First-principles data

Task: estimate the r²SCAN result for an O atom (bonded to 1 In and 3 Zn; 2.70 Å from the defect) at interstitial H (charge -1; as a hydroxyl; nearest metals In at 2.3 Å, Zn at 2.4 Å, Zn at 2.6 Å, In at 2.7 Å and Zn at 2.7 Å) in amorphous ternary oxide containing indium and zinc in a mole ratio of 1 to 3 (remark: not checked against measurements; a learned potential made the glass; it may ionize in a larger cell; metals trap two of the electrons, and in HSE06 such forms are almost never as stable as charge +1; without the cell's charged background, about 0.2 eV higher per unit of positive charge; with the core hole its sign may differ).
Answer: O 1s BE shift (initial state only) vs. mean O BE of the defect-free film 0.21 eV and ΔE_B(O 1s, initial state) with respect to the same site in the defect-free cell 0.07 eV

Task: estimate the detailed balance with unit sticking on rev-vdW-DF2 result for Si2Cl6 on Si/Ti-terminated Ti5Si3(0001) (remark: this method missed its lab check on binding energies; the program warned about an electronic state; some starts fell apart, so it may be short-lived).
Answer: log₁₀ of the desorption rate coefficient in s⁻¹ at 200 °C 5.7, log₁₀ of the desorption rate coefficient in s⁻¹ at 300 °C 7.7 and log₁₀ of the desorption rate coefficient in s⁻¹ at 400 °C 9.0

Task: estimate the r2SCAN+rVV10 result for the reaction Hf-N-H* + Ti(NMe2)4 → Hf-N-Ti(NMe2)3* + HNMe2 (next cycle's ligand exchange; following N-H* + HfCl4 → N-HfCl3* + HCl and then N-HfCl3* + NH3 → N-HfCl2(NH2)* + HCl and then N-HfCl2(NH2)* + NH3 → N-HfCl(NH2)2* + HCl and then N-HfCl(NH2)2* + NH3 → N-Hf(NH2)3* + HCl; the grafted Hf is bonded to one N and two NH2 of the surface) on β-Si3N4(0001) with 6.0 NH2 and 6.0 NH per nm² (1.50 nm² cell) (remark: not checked against measurements).
Answer: E_ads before reaction (negative = bound) -0.83 eV, overall reaction energy, from separated reactants to separated products -0.41 eV, energy of reaction from isolated reactants to isolated products, at the best site identified -0.74 eV, reaction energy ΔE, separated reactants → adsorbed products (before desorption) -0.91 eV and energy needed to release the adsorbed product into the gas phase 0.50 eV

Task: estimate the DD-r2SCAN result for As on N's site next to a vacancy of N in wurtzite GaN (P63mc) (in its lowest form at each charge) (remark: not checked against measurements).
Answer: relaxation volume in charge state 0 14.4 Å^3, slope of the defect formation energy versus biaxial strain in the (001) plane (tensile positive) for charge state 0 -249 meV/%, strain derivative of the defect formation energy for uniaxial stress along [100] (tensile strain positive), charge state 0, minimum over defect orientations -112 meV/% and rate of change of the formation energy with uniaxial-stress tensile strain along [100], q = 0, highest value over orientations -27 meV/%